DFT results

## Cu substituting for W in free-standing monolayer 2H-WS2
r²SCAN+rVV10 results
remark: a lower bound, as the guest's own compounds aren't counted; not checked against measurements
formation energy of the neutral defect, W-rich, relative to face-centred cubic Cu: 5.71 eV
formation energy of the neutral defect, S-rich, relative to face-centred cubic Cu: 3.16 eV